Simulation summary

tetragonal BaTiO3 (P4mm), C on O's site, on the 2c site with 2 Ti neighbours at a mean 1.99 Å
functional: r2SCAN
remark: the perfect host is probably unstable at 0 K
Bader charge of the C atom (defect charge +4): 1.15 e
Bader charge of the C atom (defect charge 0): -1.06 e
Bader charge of the C atom (defect charge -1): -1.33 e
Bader charge of the C atom (defect charge -2): -1.55 e

sphalerite ZnSe, carbon on the zinc site ($\mathrm{C_{Zn}}$)
functional: r2SCAN
remark: this charge state isn't settled
Bader charge of the C atom (defect charge +2): -0.38 e
Bader charge of the C atom (defect charge +1): -0.39 e
Bader charge of the C atom (defect charge 0): -0.16 e
Bader charge of the C atom (defect charge -1): -0.72 e
Bader charge of the C atom (defect charge -3): -0.96 e

rhombohedral MoS$_2$, carbon on the molybdenum site ($\mathrm{C_{Mo}}$)
functional: r2SCAN+rVV10
Bader charge of the C atom (defect charge 0): -0.28 e
Bader charge of the C atom (defect charge -1): -0.27 e
Bader charge of the C atom (defect charge -2): -0.27 e